DFT results

Compound	Space group	Functional	Density of states within about 0.4 eV of the Fermi energy [states/eV per atom]	Spin polarization near the Fermi level [%]	Largest local magnetic moment (spin contribution) [μB]
CrTiZrN₃	I4mm	hybrid DFT (HSE06)	0.268	-7.01	2.827